Calculations on thulium monotelluride (space group P-6m2, no. 187) with r2SCAN yield a D_calc of 8.75 g/cm^3, an E_hull (compound itself excluded from the hull) of 2 meV per atom and a DOS at EF of 0.29 per eV per atom. With r2SCAN+rVV10, we obtain for WCu3As4 (tungsten copper arsenide) (space group P63/mmc, no. 194) a D_calc of 8.32 g/cm^3, an E_hull (compound itself excluded from the hull) of 187 meV per atom, a cohesive energy of 3.98 eV atom⁻¹ and a DOS at EF of 0.40 per eV per atom. With r2SCAN+U, we obtain for CsNiO2 (cesium nickel oxide) (space group Fd-3m, no. 227) a D_calc of 5.06 g/cm^3 and an E_hull (compound itself excluded from the hull) of 102 meV per atom. With r2SCAN, we obtain for Nb3NiSi2 (niobium nickel silicide) (space group P21/m, no. 11) a D_calc of 7.29 g/cm^3, an E_hull (compound itself excluded from the hull) of 21 meV per atom, a cohesive energy of 6.24 eV atom⁻¹ and a DOS at EF of 0.37 per eV per atom. Calculations on LiZr10CoPd10Pb10 (space group C222, no. 21) with PBEsol yield a D_calc of 10.32 g/cm^3, an E_hull (compound itself excluded from the hull) of 54 meV per atom and a DOS at EF of 0.27 per eV per atom. With r2SCAN+rVV10, we obtain for LaCuSiTe4 (space group P-1, no. 2) a D_calc of 5.78 g/cm^3, an E_hull (compound itself excluded from the hull) of 91 meV per atom, a cohesive energy of 3.99 eV atom⁻¹ and a DOS at EF of 0.21 per eV per atom. Calculations on Sc2Ta3Ir5 (space group P-3m1) with r2SCAN yield a D_calc of 14.86 g/cm^3, an E_hull (compound itself excluded from the hull) of 246 meV per atom, a cohesive energy of 7.35 eV atom⁻¹ and a DOS at EF of 0.92 per eV per atom. With r2SCAN, we obtain for CuMoO3 (space group P-6m2) a D_calc of 4.39 g/cm^3, an E_hull (compound itself excluded from the hull) of 234 meV per atom, a cohesive energy of 5.04 eV atom⁻¹ and a DOS at EF of 0.10 per eV per atom. With r2SCAN, we obtain for La3MoO6 (lanthanum molybdenum oxide) (space group R-3, no. 148) a D_calc of 6.21 g/cm^3, an E_hull (compound itself excluded from the hull) of 107 meV per atom and a cohesive energy of 6.63 eV atom⁻¹. With r2SCAN, we obtain for Ba2MoN2 (barium molybdenum nitride) (space group P-6, no. 174) a D_calc of 4.90 g/cm^3, an E_hull (compound itself excluded from the hull) of 247 meV per atom and a cohesive energy of 4.48 eV atom⁻¹. With r2SCAN+rVV10, we obtain for InSnBSe5 (space group P3, no. 143) a D_calc of 5.42 g/cm^3, an E_hull (compound itself excluded from the hull) of 49 meV per atom and a cohesive energy of 3.63 eV atom⁻¹. Calculations on Sr3Nb2As4 (strontium niobium arsenide) (space group P-4m2, no. 115) with r2SCAN yield a D_calc of 5.37 g/cm^3, an E_hull (compound itself excluded from the hull) of 223 meV per atom, a cohesive energy of 4.19 eV atom⁻¹ and a DOS at EF of 0.60 per eV per atom.